First-principles data

compound  system  theory  remark  thermochemical threshold energy at 0 K [eV]
the gas-phase ion-pair formation e⁻ + WCl5(C2H4) → WCl4(C2H4)⁺ + Cl⁻ + e⁻  -  PBE0-D3(BJ)//ωB97X-D3(BJ)  not checked against measurements  6.98
the gas-phase dissociative electron attachment e⁻ + CBrI3 → CBrI2 + I⁻  -  PBE0-D3(BJ)//ωB97X-D3(BJ)  not checked against measurements  -1.45
CaBr(g) + e⁻ → Ca(g) + Br⁻(g)  -  r2SCAN-D4//ωB97X-D3(BJ)  not checked against measurements  0.66
gas-phase DEA reaction GaH₃(OH₂) + e⁻ → GaH₂(OH₂) + H⁻  -  CCSD(T)//ωB97X-D3(BJ)  not checked against measurements  2.81
Br atom elimination upon electron attachment to isolated NBr₂ yielding NBr⁻ as fragments held weakly together  -  ωB97M-V//ωB97X-D3(BJ)  not checked against measurements  0.24
e + BeCl → Be+ + Cl- + e (ion-pair production, gas phase)  -  PBE0-D3(BJ)//ωB97X-D3(BJ)  not checked against measurements  9.60
the gas-phase dissociative electron attachment e⁻ + CF2=CFCH=CH2 → C2F3⁻ + C2H3  parent molecule: 1,1,2-trifluoro-1,3-butadiene  ωB97M-V//ωB97X-D3(BJ)  not checked against measurements  2.94
gas-phase DEA reaction InCl₂(NiPr₂) + e⁻ → InCl(NiPr₂) + Cl⁻  -  r2SCAN-D4//ωB97X-D3(BJ)  not checked against measurements  0.05
gas-phase DEA reaction RuI(CO)₂ + e⁻ → Ru(CO)₂ + I⁻  -  CCSD(T)//ωB97X-D3(BJ)  not checked against measurements  -0.25
gas-phase dissociative electron attachment e⁻ + SnMe(NMe2)2 → Sn(NMe2)2⁻ + CH3  -  r2SCAN-D4//ωB97X-D3(BJ)  not checked against measurements  0.37
gas-phase electron-impact dissociative ionization Pd(PF₃)₂ + e⁻ → PF₃⁺ + Pd(PF₃) + 2e⁻  -  PBE0-D3(BJ)//ωB97X-D3(BJ)  not checked against measurements  12.52
gas-phase ion-pair formation e⁻ + Ti(OEt) → Ti⁺ + OEt⁻ + e⁻  -  r2SCAN-D4//ωB97X-D3(BJ)  not checked against measurements; a ground state's spin is unsure  9.12
gas-phase dissociative ionization e⁻ + MoCp2(OMe)2 → MoCp(OMe)2⁺ + Cp + 2 e⁻  -  ωB97M-V//ωB97X-D3(BJ)  not checked against measurements  7.98
NH₂⁻ formation from WF₃(NH₂) by gas-phase DEA with loss of neutral WF₃  -  B2GP-PLYP-D3(BJ)//ωB97X-D3(BJ)  not checked against measurements; a ground state's spin is unsure  3.19
gas-phase dissociative ionization e⁻ + LaCl2(NEtMe) → LaCl(NEtMe) + Cl⁺ + 2 e⁻  -  PBE0-D3(BJ)//ωB97X-D3(BJ)  not checked against measurements  18.33
the gas-phase dissociative electron attachment e⁻ + GeMe3(vinyl) → GeMe3⁻ + C2H3  -  CCSD(T)//ωB97X-D3(BJ)  not checked against measurements  2.58